DFT results

Crystal; Symmetry; System; Theory; Remark; Result
RhAl; Pm-3m; dissolved Y, rich limits set by the pure elements or spontaneous vacancies, ignoring other compounds; RPBE on r2SCAN geometries; "the same calculation in r2SCAN missed its lab check; this route is in doubt"; "Q (V_Al mechanism, equilibrium, Rh-rich, from the most stable site) 1.70 eV; activation energy for Al-vacancy-mediated diffusion at equilibrium under Al-rich conditions, referenced to the most stable site 3.28 eV"
Al2Au; Fm-3m; Mo impurity, Δμi ≤ 0 and vacancy E_f ≥ 0 as the only bounds on the rich limits, no limits from other compounds; PBEsol on r2SCAN geometries; "the same calculation in r2SCAN missed its lab check; a moment differs between the k-meshes; may not be converged with the cell's size; this route is in doubt"; "Q (V_Al mechanism, equilibrium, Au-rich, from the most stable site) 2.46 eV; activation energy for Al-vacancy-mediated diffusion at equilibrium under Al-rich conditions, referenced to the most stable site 4.02 eV"
Al3Ti; I4/mmm; Sb impurity, Δμi ≤ 0 and vacancy E_f ≥ 0 as the only bounds on the rich limits, no limits from other compounds; optB86b-vdW on r2SCAN geometries; "the same calculation in r2SCAN missed its lab check; this route is in doubt"; "Q (V_Al mechanism, equilibrium, Ti-rich, from the most stable site) 2.38 eV; activation energy for Al-vacancy-mediated diffusion at equilibrium under Al-rich conditions, referenced to the most stable site 2.92 eV"
Al2Pt; Fm-3m; Pd impurity, Δμi ≤ 0 and vacancy E_f ≥ 0 as the only bounds on the rich limits, no limits from other compounds; PBEsol on r2SCAN geometries; the same calculation in r2SCAN missed its lab check; "Q (V_Al mechanism, equilibrium, Pt-rich, from the most stable site) 2.13 eV; activation energy for Al-vacancy-mediated diffusion at equilibrium under Al-rich conditions, referenced to the most stable site 6.25 eV"
AlNi; Pm-3m; Ir impurity, Δμi ≤ 0 and vacancy E_f ≥ 0 as the only bounds on the rich limits, no limits from other compounds; RPBE on r2SCAN geometries; "the same calculation in r2SCAN missed its lab check; this route is in doubt"; "Q (V_Al mechanism, equilibrium, Ni-rich, from the most stable site) 2.94 eV; activation energy for Al-vacancy-mediated diffusion at equilibrium under Al-rich conditions, referenced to the most stable site 6.06 eV"
Al3Nb; I4/mmm; Zr impurity, Δμi ≤ 0 and vacancy E_f ≥ 0 as the only bounds on the rich limits, no limits from other compounds; DFT (r2SCAN); this method missed its lab check; "Q (V_Al mechanism, equilibrium, Nb-rich, from the most stable site) 3.25 eV; activation energy for Al-vacancy-mediated diffusion at equilibrium under Al-rich conditions, referenced to the most stable site 6.46 eV"